Simulation summary

| Crystal | System | Functional | Remark | Thermodynamic threshold energy at 0 K [eV] |
|---|---|---|---|---|
| the gas-phase dissociative electron attachment e⁻ + MgCl(NHtBu) → Mg(NHtBu)⁻ + Cl | - | PBE0-D3(BJ)//ωB97X-D3(BJ) | not checked against measurements | 3.71 |
| gas-phase ion-pair formation e⁻ + MoCp2Br → MoCpBr⁺ + Cp⁻ + e⁻ | - | PBE0-D3(BJ)//ωB97X-D3(BJ) | not checked against measurements | 8.30 |
| gas-phase electron-impact dissociative ionization GeF3(OH) + e⁻ → F⁺ + GeF2(OH) + 2e⁻ | - | PBE0-D3(BJ)//ωB97X-D3(BJ) | not checked against measurements | 22.58 |
| reaction WCl2Br3(g) + e⁻ → WCl2Br2⁺(g) + Br(g) + 2e⁻ | - | r2SCAN-D4//ωB97X-D3(BJ) | not checked against measurements | 10.04 |
| gas-phase DEA reaction SiFBrI2 + e⁻ → SiBrI2 + F⁻ | - | CCSD(T)//ωB97X-D3(BJ) | not checked against measurements | 2.92 |
| gas-phase dissociative electron attachment e⁻ + nBu → CH3CH2CH2CH⁻ + H | parent molecule: butyl radical | PBE0-D3(BJ)//ωB97X-D3(BJ) | not checked against measurements | 4.05 |
| the gas-phase dissociative ionization e⁻ + InMe2(CH2SiMe3) → InMe(CH2SiMe3) + CH3⁺ + 2 e⁻ | - | B2GP-PLYP-D3(BJ)//ωB97X-D3(BJ) | not checked against measurements | 12.40 |
| CF3CHCF3⁻ formation by electron attachment to gas-phase CF3CHFCF3 with loss of a neutral fluorine atom | parent molecule: 1,1,1,2,3,3,3-heptafluoropropane | B2GP-PLYP-D3(BJ)//ωB97X-D3(BJ) | not checked against measurements | 1.99 |